First-principles data

GGA-PBEsol run on Ir4Mg3In5 (P-43m) finished: ΔH_f = -0.15 eV atom⁻¹